InGaZnO4 with an amorphous structure, reaction Zn-O + H2 → Zn-H + H-O of one molecule with one Zn-O bond, at one 2.05 Å bond picked for a low transition state, with the attacked Zn bonded to 4 O, and the leaving O to 2 Ga and 2 Zn at angles of 99°, 113° and 126° to the bond, with the molecule beside it, before it reacts by r²SCAN+rVV10 (remark: a learned potential made the glass) → distance from the attacked Zn to the leaving O 2.06 Å, distance from the attacked Zn to the molecule's attacking H 2.46 Å, distance from the molecule's attacking H to the transferred H 0.76 Å, distance from the leaving O to the transferred H 3.31 Å